Computed values

| Compound | Symmetry | Case | expt. | Method | CBM depth below vacuum [eV] |
|---|---|---|---|---|---|
| rhombohedral Ba3CaPdO6 | R-3c | (11-20) slab, outermost layer 2 Ba, subsurface 2 O, from the bulk band edges | - | HSE | 0.7 |
| AgPdF6 | P-1 | (01-1) surface, ending in F over F and F, from the bulk band edges | - | HSE | 7.3 |
| orthorhombic NaAuO2 | Cmcm | (100) slab, outermost layer NaAuO2, subsurface NaAuO2, from the bulk band edges | - | HSE | 3.4 |
| Zn3BeO4 | Pmn21 | (100) surface, ending in ZnBeO2 over O, from the bulk band edges | - | r²SCAN | 4.5 |
| B-Nb2O5 | - | (001) slab, outermost layer O, subsurface O, from the bulk band edges | Nb2O5 (phase not stated): electron affinity = 4.25 eV (from conduction band minimum versus vacuum) | HSE | 4.8 |
| tetragonal Ba8Bi4OF2 | I4/mmm | (101) slab, outermost layer Ba, subsurface Bi, Ba and F, from the bulk band edges | - | HSE | 1.6 |
| monoclinic Sb2AsSe2 | C2/m | (100) slab, outermost layer Se, subsurface Sb and As, from the bulk band edges | - | HSE | 4.7 |
| La6RhGe2S14 | P1 | (001) surface, ending in S over S and La, from the bulk band edges | - | HSE | 3.9 |
| Sr2GaNbO6 | I4/m | (100) surface, ending in 2 O over Sr2GaNbO2, from the bulk band edges | - | HSE | 2.6 |
| orthorhombic SrCaTi2O6 | Pmc21 | (100) slab, outermost layer O, subsurface Ti, from the bulk band edges | - | r²SCAN | 4.0 |
| monoclinic Pb3O(OH)2I2 | C2/m | (001) slab, outermost layer I, subsurface Pb, from the bulk band edges | - | HSE | 3.1 |
| monoclinic Cu2MgSiSeS3 | Cm | (111) slab, outermost layer Cu, subsurface S, from the bulk band edges | - | r²SCAN | 3.4 |